Crystal	Case	Functional	Remark	O–Hf bond length [Å]	d(O–Si_ads) [Å]
(-111)-oriented monoclinic HfO2 after surface hydroxylation (2.3 × 10¹⁴ terminal and 2.3 × 10¹⁴ bridging OH groups/cm²)	surface O atom (bonded to Hf, and to Si of the adsorbate; 0.1 Å above the adsorbate-free surface's top heavy atom) beside reacted Si(nPr)Cl3 (split into C3H7Cl2Si (on Hf and O) and Cl (on Hf)), adsorbed at an areal density of 0.76/nm²	r2SCAN+rVV10	other products may be lower	2.04	1.58